Simulation summary

formula, symmetry, case, functional, remark, density of states within about 0.4 eV of the Fermi level [states/eV per atom]
Ti3Mo3Si5, Cm, at p = 3 GPa, GGA-PBE, -, 0.655
ordered NbW0.5Mo0.5Se4, Imm2, "(010) plane strained biaxially by +3%, remaining dimensions unchanged", PBE+D3(BJ), doubtful, 0.400